DFT results

## Ni₅Ir₇ (space group No. 25)
r²SCAN results
density of states N(E) averaged over approximately E_F ± 0.4 eV: 1.334 states/eV per atom